Simulation summary

## Cu2NiSi [P-3m1, #164]
DFT-r2SCAN results
average volume per atom: 12 Å³ per atom

## LaNiGa [Pnma, #62], (211) surface plane, no spin
DFT-r2SCAN results
remark: perhaps lowered by a distortion
surface energy per unit area: 1.0 J m-2

## Ca2GdO3 [P-3m1, #164]
DFT-r2SCAN results
average volume per atom: 14 Å³ per atom

## GaAlS3 [P-3m1, #164]
DFT-HSE06 results
calculated smallest direct band-gap energy E_g,dir: 2.87 eV
calculated band-gap energy (incl. SOC): 2.80 eV

## Ag2CdGeSe4 [Pc, #7]
r2SCAN+rVV10 results
ΔH_f: -0.4 eV per atom

## RbSc4FeIrTe2 [P4/mmm, #123]
DFT-r2SCAN results
surface energy for the energetically favored orientation and termination: 0.24 J m-2

## rutile TaO2 [P42/mnm, #136]
DFT-r2SCAN results
magnetic moment: 0.0 Bohr magnetons per atom

## CoSn2 [I4/mcm, #140]
DFT-r2SCAN results
maximum atomic magnetic moment μ_max: 0.59 Bohr magnetons
net magnetization: 0.00 T
unsigned degree of spin polarisation at E_F: 0.00 %
magnetic energy difference ΔE = E_other − E_FM (lowest-energy other order): -18 meV per magnetic atom

## Nb3SeS3 [P21/m, #11]
r2SCAN+rVV10 results
magnetic moment: 0.0 Bohr magnetons per atom

## Ca2NiO4 [Cmce]
DFT-r2SCAN results
D_calc: 4.28 g/cm3
formation energy ΔE_cp relative to the most competing phases: 33 meV/atom
energy of cohesion: 5.15 eV per atom

## Sn3SiO4(PO4)2 [P212121, #19]
DFT-r2SCAN results
calculated band gap: 4.4 eV

## LiInZr2S6 [I41/amd, #141]
r2SCAN+rVV10 results
bulk modulus: 53 GPa